DFT results

| compound | symmetry | case | functional | remark | result |
|---|---|---|---|---|---|
| Hf4ZrC2N3 | Imm2 | -1% isotropic strain within the (001) plane | MACE-MPA-0 (machine-learned potential) | - | mean atomic volume 12 A^3/atom |
| As6SSe4Te4 | - | sheet | DFT (PBEsol) | - | E_form -0.1 eV/atom |
| Sb2TaNbS8 | - | free-standing 2D crystal, in-plane strain: +0.5%, biaxial | PET-OMAD-S (machine-learned potential) | without LO-TO splitting | top zone-centre optical mode 339 cm⁻¹ |
| Hf3ZrSe8 | Cmmm | - | DFT (PBEsol) | doubtful | density of states N(E) averaged over approximately E_F ± 0.4 eV 0.379 states/eV per atom |